DFT results

Within r²SCAN, from the optical spectrum, LuIrGe in Pnma (wavelength: 633, thickness: 10) is found to have a free-carrier plasma energy of 2.48 eV.

Os2W8C7 in R-3m (wavelength: 633, thickness: 10) was studied in r²SCAN, from the optical spectrum, where its free-carrier plasma energy equals 3.35 eV.

Tl3Lu in Pm-3m (wavelength: 633, thickness: 10) was studied in r²SCAN, from the optical spectrum, where its free-carrier plasma energy equals 6.96 eV.

Within r²SCAN, from the optical spectrum, PtLuGe in Pnma (wavelength: 633, thickness: 10) is found to have a free-carrier plasma energy of 4.26 eV.

Within r²SCAN, from the optical spectrum, Sc3CoC4H in Immm (wavelength: 633, thickness: 10) is found to have a free-carrier plasma energy of 2.60 eV.